Computed values

NaAg2AlF6 (R-3, No. 148) by DFT-r2SCAN (remark: without LO-TO splitting) -> top zone-centre optical mode 580 cm⁻¹